First-principles data

Task: estimate the r2SCAN result for TiNi₂LiO₆ (R3).
Answer: density 4.78 g/cm³ and cohesive energy 5.03 eV/atom

In the lab, CeSiBO5 (P31) shows a density of 4.61 g/cm³ (stillwellite).
Q: What does r2SCAN+U give for stillwellite-(Ce) (CeSiBO₅)?
A: The density is 4.73 g/cm³ and the energy above competing phases is -24 meV/atom.

Q: What does r2SCAN+rVV10 give for ordered K₀.₇₅Li₂.₂₅Bi (Pm-3m)?
A: The density is 4.58 g/cm³, the energy above competing phases is 55 meV/atom and the cohesive energy is 2.27 eV/atom.

Q: What does r2SCAN give for CrSrSb (Pnma)?
A: The density is 5.33 g/cm³, the energy above competing phases is 106 meV/atom and the cohesive energy is 3.28 eV/atom.

Task: estimate the PBE result for Cr₂MgO₇ (I4₁).
Answer: density 1.09 g/cm³, energy above competing phases 49 meV/atom and cohesive energy 5.07 eV/atom

Q: What does r2SCAN give for MnNiGa2 (I4/mmm)?
A: The density is 8.04 g/cm³, the energy above competing phases is 105 meV/atom, the cohesive energy is 3.63 eV/atom and the states at Fermi level is 0.53 per eV per atom.

Task: estimate the r2SCAN result for FeU2N2 (I4/mmm).
Answer: density 12.82 g/cm³, energy above competing phases 83 meV/atom, cohesive energy 6.16 eV/atom and states at Fermi level 1.08 per eV per atom

Experimentally, SiTe2 (phase not stated) has a density of 4.39 g/cm³.
Task: estimate the r2SCAN+rVV10 result for SiTe₂ (P4₂/nmc).
Answer: density 4.98 g/cm³, energy above competing phases 62 meV/atom and cohesive energy 3.30 eV/atom

Task: estimate the r2SCAN+U result for Mn₃Cl₈ (C2/m).
Answer: density 2.96 g/cm³ and energy above competing phases 37 meV/atom

Task: estimate the r2SCAN+rVV10 result for Bi₄CuMn₄ (P-3m1).
Answer: density 9.21 g/cm³, cohesive energy 3.09 eV/atom and states at Fermi level 0.363 per eV per atom

Task: estimate the r2SCAN result for InCo₂Hf₂ (Cmmm).
Answer: density 11.24 g/cm³, energy above competing phases 69 meV/atom, cohesive energy 5.21 eV/atom and states at Fermi level 0.48 per eV per atom

Q: What does r2SCAN give for OsRb₂O₄ (P6₃/mcm)?
A: The density is 5.65 g/cm³ and the cohesive energy is 4.51 eV/atom.

Task: estimate the r2SCAN result for KRbCsP (F-43m).
Answer: density 3.39 g/cm³, energy above competing phases 30 meV/atom and cohesive energy 1.71 eV/atom

Q: What does r2SCAN give for CaSrBaN₂ (P3m1)?
A: The density is 4.44 g/cm³ and the cohesive energy is 3.73 eV/atom.

Q: What does r2SCAN give for Au₇Pd₂P (Cmmm) (without spin polarization)?
A: The density is 15.86 g/cm³, the cohesive energy is 3.63 eV/atom and the states at Fermi level is 0.34 per eV per atom.

Q: What does PBE give for HgAgSbTe₃ (Cc)?
A: The density is 6.18 g/cm³, the energy above competing phases is 55 meV/atom and the cohesive energy is 2.17 eV/atom.

Q: What does PBE give for MoV₂B₆ (C2/m)?
A: The density is 5.93 g/cm³, the energy above competing phases is 55 meV/atom, the cohesive energy is 6.65 eV/atom and the states at Fermi level is 0.43 per eV per atom.

Task: estimate the r2SCAN+rVV10 result for CsAuAsSe3 (C2/m).
Answer: density 5.79 g/cm³, energy above competing phases 25 meV/atom and cohesive energy 3.14 eV/atom

Task: estimate the r2SCAN result for Au₇P₁₀I (P-31m).
Answer: density 8.03 g/cm³, energy above competing phases -33 meV/atom and cohesive energy 3.47 eV/atom

Q: What does r2SCAN give for MoBa₃B₂O₉ (Cm)?
A: The density is 5.25 g/cm³, the energy above competing phases is 37 meV/atom and the cohesive energy is 6.16 eV/atom.

Q: What does r2SCAN+U give for Re₈Mn₇Sr₁₀O₄₄ (P-3)?
A: The density is 5.85 g/cm³, the energy above competing phases is 38 meV/atom and the states at Fermi level is 0.12 per eV per atom.

Q: What does LDA give for CuLaP (P6₃/mmc)?
A: The density is 6.85 g/cm³ and the states at Fermi level is 0.90 per eV per atom.

Q: What does r2SCAN give for ZrW2Si6 (I4/mmm) (no spin)?
A: The density is 8.07 g/cm³, the cohesive energy is 5.84 eV/atom and the states at Fermi level is 0.20 per eV per atom.

Task: estimate the PBEsol result for NbV4C4 (I4/m).
Answer: density 6.30 g/cm³ and states at Fermi level 0.72 per eV per atom

Task: estimate the rev-vdW-DF2 result for HfTe3 (P21/m).
Answer: density 8.08 g/cm³, energy above competing phases -7 meV/atom and states at Fermi level 0.34 per eV per atom

Task: estimate the PBE result for TiNa₂Cs₃As₃ (C2/m).
Answer: density 3.89 g/cm³, energy above competing phases -73 meV/atom and cohesive energy 2.63 eV/atom

Task: estimate the r2SCAN+rVV10 result for AuKCs₂F₆ (P4/mmm).
Answer: density 5.12 g/cm³, energy above competing phases 15 meV/atom and cohesive energy 3.52 eV/atom

Q: What does PBE give for Cu₄KAsS₄ (P2₁)?
A: The density is 4.12 g/cm³, the energy above competing phases is 18 meV/atom and the cohesive energy is 3.40 eV/atom.

Task: estimate the r2SCAN+rVV10 result for SnHgTl₂Te₄ (I-42m).
Answer: density 7.90 g/cm³, energy above competing phases -17 meV/atom and cohesive energy 2.66 eV/atom

Task: estimate the r2SCAN result for Cu₂Eu₂SiAs (Pc).
Answer: density 7.10 g/cm³, energy above competing phases 90 meV/atom, cohesive energy 3.99 eV/atom and states at Fermi level 0.82 per eV per atom

Task: estimate the r2SCAN result for BiNd₂LiO₆ (P2₁/c).
Answer: density 7.50 g/cm³ and energy above competing phases 25 meV/atom

Task: estimate the r2SCAN+U result for VRbBr₃ (P6₃/mmc).
Answer: density 4.05 g/cm³ and energy above competing phases -26 meV/atom